DFT results

1. Ca₂AsH(001) surface in P4/nmm, film thickness 8.1 Å: DFT-PBEsol theoretical band gap E_g 1.53 eV
2. SrS₃(010) surface in Aea2, film thickness 4.0 Å: optB88-vdW theoretical band gap E_g 1.48 eV
3. Sn₂Cu₄Hf₄Si₂As₃P in Fmm2: DFT (r2SCAN) theoretical band gap E_g 0.00 eV
4. BaSb₂Ga₂O₇ in R32: PBE0 theoretical band gap E_g 5.12 eV
5. U₂O₂Te(101) surface in I4/mmm, film thickness 3.7 Å: DFT-PBEsol (remark: doubtful) theoretical band gap E_g 0.00 eV
6. PbSn3Se4 in Cmmm: DFT (r2SCAN) theoretical band gap E_g 0.00 eV
7. AgCu2Sn4, (10-11) film, about 7 Å thick (on the ordered crystal's own axes), with Al for the outermost Sn: optPBE-vdW theoretical band gap E_g 0.00 eV
8. Al₆Rh₆Si₂Ge in R-3: hybrid DFT (HSE06) theoretical band gap E_g 0.00 eV